Calculated properties

Pu3Al (P4mm) by optB86b-vdW+U+SOC -> calculated band gap 0.00 eV
Mn2Cr3GaS8 (R-3m) by HSE (remark: not the ground state; doubtful) -> calculated band gap 1.23 eV
Y₃Rh₂ZnIn₃ (#189) by GGA-PBEsol -> calculated band gap 0.00 eV
Pb₂BiInS₅ (#36) by HSE -> calculated band gap 2.05 eV